Calculated properties

compound, space group, system, method, remark, result
tetragonal La₂MnFe₃As₄, No. 115, -, SevenNet-0 (machine-learned potential), not the ground state, average volume per atom 18 A^3/atom
orthorhombic MnCoSi, Pnma, "+3% biaxial strain in the (001) plane, other dimensions held", AM05+SOC, -, magnetic moment per atom 1.2 μB/atom